{"formula": "substitutional Mo at the W site in a freestanding 2H-WSe2 monolayer under a tensile biaxial strain of 4%", "xc": "dielectric-dependent range-separated hybrid r²SCAN", "most stable charge state for E_F at midgap [e]": 0.00, "q of the only stable charge state [e]": 0.00}